Computed values

PET-OMAD-S (machine-learned potential) run on Ge2As2Te5 (P-3m1), Bi atom occupying an As lattice site, substituted fraction x = 1/8 (remark: doubtful: it includes the strain energy of another functional's geometry) finished: substitution energy = -0.32 eV